{"compound": "ZnSe", "system": "neutral interstitial Li (Li_i), 32 atoms/cell", "method": "PBE", "largest shift of a host atom [Å]": 0.073}
{"compound": "PtNi3", "space_group": "C2/c", "system": "(001) surface, 7.3 Å film", "method": "PBE", "work function [eV]": 5.08}